TiCr2 in Fd-3m, Y substituting for Ti, 1 in 8 by r²SCAN => DOS within ~0.4 eV of EF 0.737 states/eV per atom
AgCu2Al5 in Cm, Ga substituting for Al (next to 3 Ag, 5 Al and 5 Cu), 1 in 15 by rVV10 => DOS within ~0.4 eV of EF 0.290 states/eV per atom
Ni₅Al in Cmmm by HSE06 => DOS within ~0.4 eV of EF 0.279 states/eV per atom, spin polarization around the Fermi energy -18.52 %, largest atomic spin magnetic moment 0.799 μ_B
Ba₈AuN₂ in C2/m, Sr substituting for Ba (SrBa) (6-fold site), 4.17% Sr-doped by r²SCAN+SOC => DOS within ~0.4 eV of EF 0.828 states/eV per atom
TiTaRu₂ in Cmmm, Ni substituting for Ru (NiRu) (site 1 of 2), 1/12 substitution by HSE06 => DOS within ~0.4 eV of EF 0.392 states/eV per atom
Pd₂ZnIn in P4/mmm, neutral Zn vacancy (VZn), supercell of 32 atoms by PBEsol => DOS within ~0.4 eV of EF 0.382 states/eV per atom
Nb₄W₂C₅ in C2 by r²SCAN+rVV10+SOC => DOS within ~0.4 eV of EF 0.381 states/eV per atom
Pt₄Cu₃Al in C2/m by r²SCAN+rVV10 => DOS within ~0.4 eV of EF 0.412 states/eV per atom
W₅Cr₃N₈ in P3m1, Ti substituting for Cr (TiCr) (site 1 of 3), 8.33% Ti-doped by HSE06 (remark: doubtful: the cell isn't fully relaxed) => DOS within ~0.4 eV of EF 0.253 states/eV per atom, spin polarization around the Fermi energy 13.74 %, cell spin magnetic moment 24.12 μ_B, largest atomic spin magnetic moment 2.054 μ_B
ScRh₃B₄ in P6₃/m, neutral Sc vacancy (VSc), supercell of 32 atoms by HSE06 => DOS within ~0.4 eV of EF 0.204 states/eV per atom
Sc₂SiTe in R3̄m, As substituting for Si (AsSi), 1/7 substitution by r²SCAN+D3(BJ) => DOS within ~0.4 eV of EF 0.197 states/eV per atom
Hf₂CoCu₃Al₂ in P3m1, neutral Hf vacancy (VHf) (8-fold site), supercell of 32 atoms by r²SCAN+SOC => DOS within ~0.4 eV of EF 0.507 states/eV per atom
ScTaCr₄ in F4̄3m, Mo substituting for Ta (MoTa), 25% Mo-doped by HSE06 => DOS within ~0.4 eV of EF 0.376 states/eV per atom
Ca₂AgGa₆Sn in P4̄m2, neutral Ag-on-Ca antisite (AgCa), supercell of 30 atoms by PBEsol => DOS within ~0.4 eV of EF 0.266 states/eV per atom
Ta2Nb3Pt in Cmmm by r²SCAN => DOS within ~0.4 eV of EF 0.852 states/eV per atom
Nb₅AlSn₂ in I4/mcm by HISS => DOS within ~0.4 eV of EF 0.466 states/eV per atom
Zr2MoGe6 in C222, neutral Mo-on-Zr antisite, 36-atom cell by LDA => DOS within ~0.4 eV of EF 0.360 states/eV per atom
Ca8Sb5P in I-4, neutral B interstitial, 28-atom cell by r²SCAN => DOS within ~0.4 eV of EF 0.357 states/eV per atom
Ca₂Zn₂In in P4/mbm by r²SCAN+D4 => DOS within ~0.4 eV of EF 0.544 states/eV per atom
Ca3Sc3ZnS8 in R-3m, N substituting for S (6-fold site), 1 in 16 by r²SCAN => DOS within ~0.4 eV of EF 0.158 states/eV per atom
Zr₄N₃ in C2/m, neutral N vacancy (VN) (site 2 of 2), supercell of 42 atoms by r²SCAN => DOS within ~0.4 eV of EF 0.398 states/eV per atom
RuCo₃Si₈ in Fmmm by BEEF-vdW => DOS within ~0.4 eV of EF 0.441 states/eV per atom
Mg₆Sn₅Bi in C2/m, neutral interstitial Sn (Snᵢ), supercell of 24 atoms by r²SCAN => DOS within ~0.4 eV of EF 0.369 states/eV per atom
LaCo₃CuC in P6/mmm, P substituting for C (PC), 1/6 substitution by HSE06 => DOS within ~0.4 eV of EF 0.362 states/eV per atom